DFT results

Compound & Symmetry & Theory & Result \\
\hline
Co3RhIr12 & P4/mmm & r2SCAN meta-GGA & bulk modulus B$_{0}$ 327 GPa \\
Li$_{5}$BrO$_{6}$ & C2/m & r2SCAN shifted to the HSE06 gap & long-wavelength limit of the optical refractive index n$_{∞}$ 1.84; high-frequency dielectric constant ε$_{∞}$ 3.39; refractive index at a wavelength of 589 nm 1.88; long-wavelength refractive-index anisotropy 0.013; birefringence Δn at 589 nm 0.016; constringence 29 \\
La$_{2}$Sc$_{2}$As$_{2}$O & I4/mmm & r2SCAN meta-GGA & volume-specific absorption cross-section σ$_{abs}$/V of a small sphere in H₂O (400–700 nm) 19 μm²/μm³; volume-specific absorption cross-section σ$_{abs}$/V of a small sphere in H₂O (700–1350 nm) 9.6 μm²/μm³ \\
LiMg$_{3}$(PO$_{4}$)(P$_{2}$O$_{7}$) & Pnma & r2SCAN meta-GGA & minimum P–O interatomic distance 1.51 Å; minimum Li–O interatomic distance 1.87 Å; minimum Mg–O interatomic distance 1.96 Å \\
Mg$_{2}$GaCr$_{3}$S$_{8}$ & R$\bar{3}$m & r2SCAN meta-GGA & unsigned quadrupole coupling constant (QCC) of Ga 3.49 MHz; position of the highest-frequency peak in the gallium NQR spectrum 1.75 MHz; V$_{zz}$(Cr) -1.00 ×10²¹ V/m²; η of the EFG at Cr 0.61; unsigned quadrupole coupling constant (QCC) of Cr 3.63 MHz; position of the highest-frequency peak in the chromium NQR spectrum 1.92 MHz \\
Cr2MoF8 & C2/m & r2SCAN+U & formation enthalpy -2.80 eV per atom \\
LaNiAl$_{6}$ & P4/mmm & r2SCAN meta-GGA & imaginary part of the interband dielectric function at 0.5 eV 44; imaginary part of the interband dielectric function at 0.75 eV 42; imaginary part of the interband dielectric function at 1 eV 34; imaginary part of the interband dielectric function at 1.25 eV 30; imaginary part of the interband dielectric function at 1.5 eV 28; imaginary part of the interband dielectric function at 2 eV 24 \\
yttrium monoselenide & P$\bar{6}$m2 & r2SCAN meta-GGA & μ_Y 0.32 μ_B \\
Ca$_{8}$RhAu$_{2}$ & C2/m & r2SCAN meta-GGA & free-carrier plasma frequency 2.93 eV; Fermi-surface rms average of v$_{F}$ 3.87 ×10⁵ m/s; bulk resistivity × electron mean free path 24.3 ×10⁻¹⁶ Ω m²; minimum unscreened plasma frequency 2.65 eV; largest principal plasma frequency 3.39 eV; product of resistivity and electron mean free path along the most favourable axis 19.1 ×10⁻¹⁶ Ω m² \\
NiPd$_{3}$Sn$_{6}$ & P2$_{1}$/c & r2SCAN meta-GGA & number of electrons in occupied 5p states per Sn atom 2.5; centre of gravity of the occupied Sn 5p states with respect to the Fermi energy -3.34 eV \\
C2H7N4O5PZn & P21/c & r2SCAN+rVV10 & E$_{hull}$ 14 meV per atom; E$_{coh}$ 4.52 eV per atom; ρ$_{calc}$ 2.51 g/cc \\
La4ZnGa2 & R-3m & r2SCAN meta-GGA & V$_{zz}$(Zn) -0.53 ×10²¹ V/m²; η of the EFG at Zn 0.00; unsigned quadrupole coupling constant (QCC) of Zn 1.57 MHz; position of the highest-frequency peak in the zinc NQR spectrum 0.471 MHz; V$_{zz}$(Ga) -0.15 ×10²¹ V/m²; η of the EFG at Ga 0.00 \\